(11-20) Ni3Ru5 surface [P-6m2], film thickness 5.3 Å | r2SCAN+rVV10 | density of states within about 0.2 eV of the Fermi level 1.585 states/eV per atom
SbTi3 [Pm-3m] | SG4 | density of states within about 0.2 eV of the Fermi level 1.448 states/eV per atom | mean Fermi velocity 2.342 10⁵ m/s
Pt5Al [P-62m], (10-10) surface, 16.6 Å film | DFT-PBEsol | density of states within about 0.2 eV of the Fermi level 1.064 states/eV per atom
Ni5Pt4 [I4/mmm] | HSEsol (remark: doubtful: the cells may be in different spin or electronic states, so their differences needn't come from the stated change) | density of states within about 0.2 eV of the Fermi level 0.432 states/eV per atom | spin polarisation near the Fermi level -51.66 % | largest spin moment on one atom 1.172 μB
(100) Pd3W surface [Pmmn], film thickness 4.5 Å | MS-PBEl | density of states within about 0.2 eV of the Fermi level 0.712 states/eV per atom
(110) GaIn2Te3 surface [I4/mmm], film thickness 6.1 Å | DFT (LDA) (remark: doubtful) | density of states within about 0.2 eV of the Fermi level 0.377 states/eV per atom
(110) Au13Cu2 surface [P-1], film thickness 7.9 Å | DFT-r2SCAN | density of states within about 0.2 eV of the Fermi level 0.269 states/eV per atom
Se4SnTa [C2/m] | r2SCAN+D3(BJ) | density of states within about 0.2 eV of the Fermi level 0.384 states/eV per atom
HfNbS6Zr [P312], freestanding sheet, N = 2 layers | rVV10 | density of states within about 0.2 eV of the Fermi level 0.529 states/eV per atom
(110) CrNbRuTa surface [P4mm], film thickness 4.4 Å | MS-PBEl | density of states within about 0.2 eV of the Fermi level 1.101 states/eV per atom | spin polarisation near the Fermi level -36.79 % | largest spin moment on one atom 2.192 μB
In5Ir2, (001) surface slab, with a thickness of about 11 Å | DFT-PBEsol | density of states within about 0.2 eV of the Fermi level 0.396 states/eV per atom
(110) Heusler AlMnRh2 surface, film thickness 4.2 Å | DFT-HSE06 | density of states within about 0.2 eV of the Fermi level 0.303 states/eV per atom | largest spin moment on one atom 4.371 μB
Hf2VC3 [I4/mmm], (110) surface, 9.0 Å film | optB88-vdW | density of states within about 0.2 eV of the Fermi level 0.304 states/eV per atom
YHf4Co5 [P4/mmm] | DFT-PBEsol | density of states within about 0.2 eV of the Fermi level 0.956 states/eV per atom | largest spin moment on one atom 0.268 μB
(110) Hf2Ru surface [P4/mmm], film thickness 4.5 Å | DFT-HSE06 | density of states within about 0.2 eV of the Fermi level 0.739 states/eV per atom
(100) TiV5 surface [Cmmm], film thickness 8.6 Å | DFT-HSE06 | density of states within about 0.2 eV of the Fermi level 0.898 states/eV per atom
Ag2Al4La3, (001) surface slab, ca. 8 Å thick, in the ordered crystal's own setting, outermost Al sites occupied by In | HSE12s | density of states within about 0.2 eV of the Fermi level 0.470 states/eV per atom
(100) Al5Ni3Ru2 surface [Cmmm], film thickness 4.1 Å | DFT-HSE06 | density of states within about 0.2 eV of the Fermi level 0.532 states/eV per atom
LaRhGa [P63/mmc], (11-20) surface, 4.4 Å film | r2SCAN+SOC (remark: doubtful) | density of states within about 0.2 eV of the Fermi level 0.664 states/eV per atom
CoMn3, (0001) surface slab, with a thickness of about 8 Å | v2-sregTM | density of states within about 0.2 eV of the Fermi level 1.323 states/eV per atom
NbTi, (110) surface slab, roughly 14 Å in thickness, outermost Nb sites occupied by Ta | DFT (LDA) | density of states within about 0.2 eV of the Fermi level 1.673 states/eV per atom
MgTi4Rh5 [P4/mmm], (110) surface, 6.6 Å film | DFT-r2SCAN (remark: doubtful) | density of states within about 0.2 eV of the Fermi level 0.499 states/eV per atom
GdSi [Pnma], (010) surface, 5.8 Å film | DFT-PBEsol | density of states within about 0.2 eV of the Fermi level 1.053 states/eV per atom | spin polarisation near the Fermi level -13.00 % | largest spin moment on one atom 7.189 μB
MnP-type PtGe [Pnma], (110) surface, 9.4 Å film | MS0 | density of states within about 0.2 eV of the Fermi level 0.428 states/eV per atom
(100) GaNiV4 surface [Cmmm], film thickness 9.8 Å | HISS | density of states within about 0.2 eV of the Fermi level 0.520 states/eV per atom
(110) FeIr4Ru4 surface [I4/mmm], film thickness 11.3 Å | DFT-r2SCAN | density of states within about 0.2 eV of the Fermi level 1.093 states/eV per atom | spin polarisation near the Fermi level -1.84 % | largest spin moment on one atom 3.005 μB
La2PtPd2 [Immm], (001) surface, 12.1 Å film | DFT-PBEsol | density of states within about 0.2 eV of the Fermi level 0.692 states/eV per atom
(110) Al4NiZn surface [I41/amd], film thickness 8.2 Å | BEEF-vdW | density of states within about 0.2 eV of the Fermi level 0.446 states/eV per atom
MnRh2Sc [Fm-3m] | PBEsol+SOC | density of states within about 0.2 eV of the Fermi level 0.454 states/eV per atom | largest spin moment on one atom 3.590 μB | largest orbital moment on one atom, in size 0.015 μB
Ca3Sr4, (110) surface slab, around 10 Å thick, {110} surface in the parent cubic setting | DFT-PBEsol | density of states within about 0.2 eV of the Fermi level 1.337 states/eV per atom
(110) CGe4 surface [C2/m], film thickness 10.8 Å | AM05 | density of states within about 0.2 eV of the Fermi level 0.172 states/eV per atom
(001) BaCa2Sn surface [Cmcm], film thickness 9.0 Å | HSE03+SOC | density of states within about 0.2 eV of the Fermi level 1.028 states/eV per atom